First-principles data

monoclinic Ag2CO3(001) slab, 4.9 Å film / r2SCAN+D3(BJ) / EA 4.14 eV
Ge1 Mo1 Si1(010) slab [P2_1/m, no. 11], 5.1 Å film / DFT (PBEsol) (remark: doubtful: it includes the strain energy of another functional's geometry) / surface energy σ 2.23 J/m²
rock-salt KCl(110) slab, 11.3 Å film / hybrid DFT (HSE06) / computed band gap 5.50 eV [experiment: bulk KCl (NaCl structure, Fm-3m): band gap = 8.5 eV (approximate value)]
Zn3Ga2O6 [Cm] / DFT (PBE) / unit cell dimension a 5.609 angstrom / lattice parameter b 3.240 angstrom / c lattice constant 14.16 angstrom / density ρ 5.619 g/cm3 / mean nearest-neighbor separation 1.981 angstrom / average distance from Ga to its 5 nearest neighbors 2.018 angstrom
In5GaSe6 [Cm], sheet, 1 layer / r2SCAN+D3(BJ) / cleaving energy 0.25 J/m²
PbSi2Ge3 [Imm2] / DFT (PBEsol) / cell volume per atom 24.1 Å³/atom
CuZn [R-3m], (11-20) surface, 7.8 Å film / DFT-LDA / DOS near EF (about ±0.2 eV) 0.283 states/eV per atom
Mo1 N1 W1(11-20) slab [R3m, no. 160], 5.7 Å film / DFT (PBEsol) / mean nearest-neighbor separation 2.011 angstrom / film thickness t from the outermost nuclear positions 4.408 angstrom / separation of the closest pair of atoms 1.954 angstrom
ordered W0.5Mo0.5O3 [P4cc, no. 103] / HSE06@PBE / computed largest Eg near the Fermi energy 2.423 eV / computed energy gap between occupied and unoccupied states 2.423 eV
C3 Nb2 Zr1 [P-3m1, no. 164], oxygen on the carbon site (OC) (next to 3 Nb and 3 Zr), 8.33% O / DFT (PBE) / DOS near EF (about ±0.4 eV) 0.293 states/eV per atom
Hf1 Pd1 Si1 [Pnma, no. 62], silver on the palladium site (AgPd), 1 in 8 / DFT (PBEsol) / unit cell dimension a 6.532 angstrom / lattice parameter b 3.878 angstrom / c lattice constant 7.548 angstrom / ⟨dNN⟩ (dopant site, 12-fold coordination) 2.835 angstrom / ΔV/V (per-atom volumes) 0.704 %
Al1 Pd1 Y1 [P31m, no. 157], zinc on the palladium site (ZnPd) (9-fold site), 1 in 9 / DFT (PBE) (remark: doubtful: it includes the strain energy of another functional's geometry) / substitutional energy 1.10 eV